Calculated properties

[DLPNO-CCSD(T)/CBS//B3LYP-D4 plus ωB97M-V/SMD solvation] aqueous-phase Si–Si bond scission by water (aided by NH3) in the SiH2(SiH3)-SiH3 cluster model of Si, 3 additional explicit water molecules, 1 M etchant, associative mechanism (remark: this method missed its lab check; the change with temperature is unreliable): common logarithm of the transition-state theory (TST) rate per bond per second in 1 molar etchant at 80 °C = -3.5
[DFT-r2SCAN] c-Si, C–Bi complex (C(Si)–Bi(Si)), net charge -1 e (remark: such values missed their lab check; one k-point can split like atoms by about 0.3 eV; the frozen core may make Si's shifts 10 to 20% too large): ΔE_B(Si 2p) relative to the perfect crystal (initial state, mean of 2 atoms 2.4 Å from the defect centre) = 0.07 eV, Si 2p binding energy shift relative to defect-free bulk in the initial-state approximation (single atom 2.5 Å from the defect centre) = 0.05 eV, initial-state Si 2p core-level binding energy shift relative to the pristine crystal, averaged over 2 atoms at 3.5 Å from the defect center (lower value of 2 inequivalent site types at that distance) = -0.34 eV, initial-state chemical shift of the silicon 2p binding energy, referenced to the perfect lattice, for the atom with the higher value of 2 distinct kinds lying 3.5 Å from the centre of the defect = -0.26 eV, Si 2p binding energy shift relative to defect-free bulk in the initial-state approximation (single atom 3.7 Å from the defect centre) = -0.15 eV, ΔE_B(Si 2p) relative to the perfect crystal (initial state, mean of 4 atoms 3.8 Å from the defect centre) = -0.17 eV
[RPBE on r2SCAN geometries] Ta [Im-3m], Co migration by the vacancy mechanism, on Ta's site, paired with a vacancy of Ta (remark: the same calculation in r2SCAN missed its lab check on differences between solutes): E_a for diffusion, equilibrium c_v = 4.02 eV, extrinsic diffusion activation energy (fixed vacancy concentration) = 1.07 eV
[r2SCAN on r2SCAN+rVV10 geometries] BPSG with an atomic ratio B:P:Si = 3:2:14 (modeled as Si28B6P4O75), reaction B-O + H2O → B-OH + H-O of one molecule with one B-O bond, on average for 3 bonds taken as representative (remark: barely checked against measurements; the glass is a bond-switching model; probably about 0.2 eV too low, to judge by coupled cluster on molecules): barrier height ΔE‡ relative to the infinitely separated molecule and glass = 0.97 eV, reaction barrier measured from the molecule's most stable state beside the bond = 1.33 eV
[DFT-HSE06] cubic BN [F-43m, no. 216], Al substituting for B (Al(B)): single stable charge state of the dopant = 0.00 e
[transition-state theory with Eckart tunneling on ωB97M-V//ωB97X-D3(BJ)] gas-phase reaction Ru(dmbd)(CO)2 + Si(OH)(NH2)3 → RuH(OSi(NH2)3)(dmbd)(CO)2, second reactant: a molecular model of a silanol on nitride; surface modeled: silicon nitride; dmbd: 2,3-dimethylbutadiene (remark: not checked against measurements; part of the path wasn't followed, so the barrier may be higher): log10 of the fraction of collisions leading to reaction at 100 °C (high-pressure limit) = -17.4, log10 of the fraction of collisions leading to reaction at 200 °C (high-pressure limit) = -15.3, log10 of the fraction of collisions leading to reaction at 300 °C (high-pressure limit) = -14.0, log10 of the fraction of collisions leading to reaction at 400 °C (high-pressure limit) = -13.0
[r2SCAN+rVV10 on rev-vdW-DF2 geometries] bare Ir(111), ordered monolayer of the phosphonic acid C8H19O3P (R-PO(OH)2 → RPO3H* + ½ H2, R = octyl), 3.93 molecules per nm², 1 per cell (remark: not checked against measurements): work function Φ of the uncoated substrate = 5.63 eV
[DFT-HSE06] a-In-Ga-Zn-O (In:Ga:Zn = 1:3:2) containing an O_i defect, site forming a peroxide in charge state 0, one O bonded to Ga (1.92 Å) and Zn (2.12 Å), the other to Ga (1.89 Å) and Zn (2.00 Å), Fermi level at the CBM, relative to ½O2 (remark: a learned potential made the glass; not checked against measurements, and a related check on crystals missed; a single hole may be bound too weakly; one site in one model): formation energy in charge state -1 = 0.23 eV
[r2SCAN+rVV10] unsupported (001) nanosheet comprising 6 cationic layers of orthorhombic Pca21-Hf0.5Zr0.5O2, polar axis c, Hf and Zr in alternate planes, with 1 × (O replaced by N on the positive face and O replaced by F on the negative face) per 26 Å² cell (remark: not checked against measurements): Δd_1,2/d_bulk (cation layers counted from the positive-polarization face) = -12.9 %, Δd_2,3/d_bulk (cation layers counted from the positive-polarization face) = 1.5 %, Δd_3,4/d_bulk (cation layers counted from the positive-polarization face) = -0.9 %, Δd_4,5/d_bulk (cation layers counted from the positive-polarization face) = 0.5 %, Δd_5,6/d_bulk (cation layers counted from the positive-polarization face) = -1.0 %
[PBE0-D3(BJ)] gas-phase reaction ZrI3 → ZrI2 + I: initial-state Zr-I bond length for the ligand that is lost = 2.686 Å, overall Wiberg-Mayer bond order between the leaving ligand and the rest of the complex = 1.13, relaxed force constant of the bond that breaks = 163 N/m, q_Bader(leaving ligand) in the reactant = -0.55 e, D_e (frozen fragment geometries) = 396 kJ mol⁻¹
[ωB97X-D3(BJ)] transition state of the gas-phase silylation Rh(C2H4)2Cp + SiH4 → Rh(C2H4)2(SiH3) + CpH, 2-step reaction in the singlet state, step 1: magnitude of the imaginary wavenumber = 134 cm^-1, length of the additional Rh-H bond between the two reactants = 2.07 Å, Mayer bond order (MBO) of the additional Rh–H bond linking the reactants = 0.14, net Hirshfeld charge on the first reactant moiety = 0.06 e
[transition-state theory on rev-vdW-DF2//r2SCAN+rVV10] a-HfO2 with a surface OH coverage of 6.7 per nm², tetrakis(tert-butoxo)hafnium adsorbed on a full inhibitor layer of butanethiol (bound by BuSH + OH* → C4H9S* + H2O; 3.3 per nm²), surface cell area 1.19 nm² (remark: not checked against measurements; crowded by its periodic images; one patch of a glass that a learned potential made; with estimated vibrations): E_a(molecular desorption, 250 °C) in the Arrhenius rate law = 0.84 eV, 150 °C rate constant for desorption as the intact molecule, as log10(k/s⁻¹) = 10.9, 250 °C rate constant for desorption as the intact molecule, as log10(k/s⁻¹) = 12.8
[r2SCAN+rVV10] a 4-atom Ru cluster on α-cristobalite SiO2(101) with 4.9 single silanols per nm², lowest form found, unreacted with the surface (remark: this method missed its lab check; may include a change of the surface itself; rests on an intact structure that is metastable against reacting with the surface): energy per atom to break the cluster up completely into isolated adatoms on the surface = 2.32 eV, reaction energy for cluster(N) → cluster(N−1) + isolated adatom, all adsorbed = 3.38 eV
[rev-vdW-DF2] MeOH adsorbed on bare C54-TiSi2(001), coverage 0.64 per nm², intact (remark: not checked against measurements; the thin slab distorts; the surface is metastable, as it has a lower form): adsorption energy E_ads (negative = exothermic) = -1.09 eV
[r2SCAN+rVV10//rev-vdW-DF2] H-transfer step from adsorbed CNH2 to the Mo(321) surface, CNH2* → CNH* + H* (remark: the same calculation in rev-vdW-DF2 missed its lab check): barrier height from the adsorbed reactant to the transition state = 1.01 eV
[rev-vdW-DF2] 4-layer stack of InSe in AbbA BccB CaaC AbbA stacking, stacking read from the bottom up, capitals denote anions, electrostatically doped in a symmetric double-gate geometry, carrier temperature 300 K, ions clamped (remark: not checked against measurements): carrier density in layer 3 from the bottom normalized to the total of 1×10¹³ electrons/cm² = 0.27, carrier density in layer 4 from the bottom normalized to the total of 1×10¹³ electrons/cm² = 0.24, carrier density in layer 1 from the bottom normalized to the total of 3×10¹³ electrons/cm² = 0.25, carrier density in layer 2 from the bottom normalized to the total of 3×10¹³ electrons/cm² = 0.24, carrier density in layer 3 from the bottom normalized to the total of 3×10¹³ electrons/cm² = 0.25, carrier density in layer 4 from the bottom normalized to the total of 3×10¹³ electrons/cm² = 0.26
[optB88-vdW//rev-vdW-DF2] EtCpH adsorbed on Co/Si-terminated CoSi2(110), EtCpH: 1-ethylcyclopentadiene (remark: the same calculation in rev-vdW-DF2 missed its lab check): E_ads (negative if bound) = -1.61 eV, formation energy relative to CH4(g) and H2(g) = 5.47 eV
[scalar-relativistic r2SCAN] free pair of neutral phosphorus and lutetium atoms, collision treated classically, repulsive wall only, lowest state found, as a function of relative translational energy (remark: not checked against measurements): diffusion cross section at 100 eV = 3.94 Å², diffusion cross section at 300 eV = 2.42 Å², diffusion cross section at 1000 eV = 1.26 Å², diffusion cross section at 3000 eV = 0.645 Å²
[r2SCAN+rVV10] single Ga atom on defective monolayer h-BN (divacancy, free-standing), relaxed adsorbed position, 70 atoms per periodic cell of the sheet: highest occupied level relative to vacuum on the atom side = -4.27 eV, LUMO energy relative to the vacuum level on the atom's side = -2.79 eV
[transition-state theory on optB88-vdW//r2SCAN+rVV10] bare W(110), MoF6 adsorbed on a full inhibitor layer of butanethiol (bound by BuSH → C4H9* + S* + ½ H2; 2.7 per nm²), less one molecule per cell,, 1.48 nm² cell, gas at 10 Pa (remark: not checked against measurements; with estimated vibrations): log10 of the equilibrium fractional coverage of the molecular (non-dissociated) precursor state at 400 °C, ignoring its reactions = 0.0
[DFT-HSE06] an N dangling bond (backed by three Ga) with added H near the interface of SiO2 on GaN(1-100), 1.0 Å into the GaN from interface 1 (remark: one site in one model; shallow levels aren't counted; a lower structure may be missing): equilibrium defect charge state across the full band gap of GaN = 0.00 e
[DFT (LDA)] scandium-doped wurtzite AlN (50% of cation sites) with dopants filling consecutive basal planes in turn, unstressed, Al24Sc24N48 simulation cell, collective (uniform) polarization switching through a layered hexagonal intermediate structure (remark: the same calculation in r2SCAN+rVV10 missed its lab check; real films switch at far lower fields): forward intrinsic coercive field (maximum-slope estimate from the switching path) = 11.6 MV/cm, intrinsic coercive field from the maximum slope of the switching path, backward = 11.5 MV/cm
[rev-vdW-DF2//r2SCAN+rVV10] α-AlF3(11-20), reaction AlCl* + F* + HCl(g) → AlCl2* + HF(g) at a top Al atom (originally bonded to 5 F), 1.39 nm² cell (remark: not checked against measurements; a state may be metastable): reaction energy for uptake of the ligand = 0.77 eV
[B2GP-PLYP-D3(BJ)//ωB97X-D3(BJ)] Cl⁻ + AlH⁺ ion-pair channel of gas-phase AlHCl under electron impact (remark: not checked against measurements): 0 K thermochemical limit for the reaction = 8.25 eV